Calculated properties

PET-OMAD-S (machine-learned potential) gives the (100) surface of LaAu2Ag2 in I4/mmm (6.0 Å film) a γ<sub>surf</sub> of 1.08 J/m2.
r2SCAN+D3(BJ)-ATM predicts that the (001) surface of RuGa2 in Fddd (10.8 Å film) has a workfunction of 4.38 eV.